DFT (r2SCAN) run on BaMoO3(SeO3) (space group P2_1/c, No. 14) finished: gap slope with pressure = -14.2 meV/GPa, theoretical gap slope with log volume = 0.80 eV, theoretical least direct gap slope with log volume = 0.05 eV, hydrostatic bulk modulus = 56.6 GPa